| Compound | Space group | Functional | Result |
|---|---|---|---|
| ThSi2-type YSi2 | #141 | phonons alone in PBEsol, at 300 K | electron MFP at room temperature 5.1 nm |
| Li2Rh3CuBi3 | P63/mcm | r2SCAN+rVV10 | net magnetization 0.00 μ_B/atom |
| Tl2Hg3S4 | #15 | DD-RSH-CAM with spin-orbit coupling | calculated difference between the lowest direct and fundamental band gaps (E_dir − Eg) in DD-RSH-CAM 0.02 eV |
| SrAl2Si2 | #139 | DFT-r2SCAN | Allen-Dynes logarithmic average frequency ωln calculated with the r2SCAN functional 14.1 meV; λ⟨ω²⟩ (r2SCAN) 148 meV² |